With r2SCAN meta-GGA, we obtain for an unsupported 1.24-nm-thick nanosheet with (010) faces, made of Si2Ti (space group Fddd, no. 70) (a < b < c, 18 atomic layers thick, both surfaces Si-terminated and cut 0.72 Å above the next Ti layer, ordered O adlayer of 4.9 atoms/nm² on the top surface) a density of states at the Fermi level (per atom of the conductor) of 0.376 states/(eV atom).
Calculations on a Zn atom (neighbours O at 1.90, 1.90 and 1.91 Å; nearest metal Zn at 2.74 Å; 2.08 Å from the defect) at an O vacancy (charge +2; the missing O was bonded to 4 Zn; nearest metals Zn at 2.0 Å, Zn at 2.1 Å, Zn at 2.3 Å, Zn at 2.5 Å and Zn at 3.3 Å) in non-crystalline In-Zn oxide of metal composition In:Zn = 1:5 with r2SCAN meta-GGA (remark: such values missed their lab check; a learned potential made the glass; includes a lasting rearrangement of the glass) yield a quadrupole coupling C_Q of ⁶⁷Zn of 52.0 MHz and a field-gradient asymmetry η of 0.07.
With r2SCAN+rVV10, we obtain for the reaction Si-O + H2 → Si-H + H-O of one molecule with one Si-O bond in amorphous Al2SiO5 (at one 1.61 Å bond picked as typical, with the attacked Si bonded to 4 O, and the leaving O to 2 Si at an angle of 144° to the bond, with the molecule beside it, before it reacts) (remark: a learned potential made the glass) a Bader charge of the attacked Si of 3.25 e, a Bader charge of the leaving O of -1.64 e, a Bader charge of the molecule's attacking H of 0.00 e and a Bader charge of the transferred H of 0.00 e.
With DLPNO-CCSD(T)/CBS//B3LYP-D4 plus ωB97M-V/SMD solvation, we obtain for the wet-etch step in which aqueous HF2⁻ breaks the Si-O bond of the SiO2 cluster model Si(OSiH3)F2-OSiH3 (cluster-continuum, 1 added explicit waters, etchant at 1 M, addition–elimination via an adduct) (remark: this method missed its lab check; the change with temperature is unreliable; with so few waters the barrier may be far off) a log10 of the Eyring rate per bond in s⁻¹ (80 °C, 1 mol/L of etchant) of 3.9.
Calculations on a Cl atom (bonded to 3 Ta of the surface) of the adsorbed product of the step WCl5 → WCl4* + Cl* on bare Ta(110) (coverage 0.81 per nm²) with PBEsol ΔSCF on r2SCAN+rVV10 geometries (remark: its lab check passed, but had no case like this; the product may have lower forms) yield a core-level Cl 2p3/2 binding energy (from the Fermi level, calibrated to one measured line) of 199.85 eV.
Calculations on an O atom (neighbours Ga at 1.86 Å (which has 3 O), Ga at 1.91 Å (5 O), Ga at 1.96 Å (5 O); 2.92 Å from the defect) at interstitial H (charge -1; as H on metal; nearest metals Ga at 1.5 Å, Ga at 2.5 Å, Ga at 2.8 Å, Ga at 2.9 Å and Ga at 2.9 Å) in non-crystalline Ga-Zn oxide of metal composition Ga:Zn = 5:1 with r2SCAN meta-GGA (remark: not checked against measurements; a learned potential made the glass; usually not the lowest form at this charge; includes a lasting rearrangement of the glass; without the cell's charged background, about 0.2 eV higher per unit of positive charge; with the core hole its sign may differ) yield an initial-state O 1s binding-energy shift (relative to its element's mean in the defect-free film) of -0.53 eV and an initial-state O 1s binding-energy shift (relative to the same atom without the defect) of -0.43 eV.
Calculations on a Ga atom (bonded to 5 O at 1.85 to 2.09 Å; 2.2 Å from the defect's centre; 3.2 Å into the amorphous InGaZnO4 from the interface) at interstitial H (charge +1; 1.0 Å into the amorphous InGaZnO4 from the interface) in a stack of a-HfO2/a-InGaZnO4 stack with HSE06 ΔSCF (remark: atoms' shifts narrowly missed their lab check; one small model of the interface) yield a core-level Ga 2p binding-energy shift (relative to the same atom without the defect) of 0.72 eV.
With r2SCAN meta-GGA, we obtain for titanium incorporated on the magnesium sublattice (Ti(Mg)) in MgO (spin magnetic moments of 1 and 2 μB in charge states +1 and 0, respectively) a mass-weighted displacement ΔQ between the charge states (+1/0) of 1.12 amu^½ Å and a largest displacement of an atom between the charge states (+1/0) of 0.12 Å.